Si(SeO3)2 (space group P21/c); GGA-PBE; density ρ: 3.81 g/cm³; energy above the convex hull of competing phases: 38 meV per atom; cohesive energy per atom: 4.52 eV/atom
SrRe2O8 (space group I4/m); r2SCAN+rVV10; density ρ: 4.47 g/cm³; cohesive energy per atom: 5.87 eV/atom [expt.: SrRe2O8 (phase not stated): density = 4.95 g/cm³]
nickel manganese oxide (Ni2Mn5O12) (space group P-1); GGA-PBE; density ρ: 5.08 g/cm³
Mg2Os4IrSi3 (space group R3m); r²SCAN; density ρ: 13.64 g/cm³; cohesive energy per atom: 5.97 eV/atom; Fermi-level density of states: 0.52 per eV per atom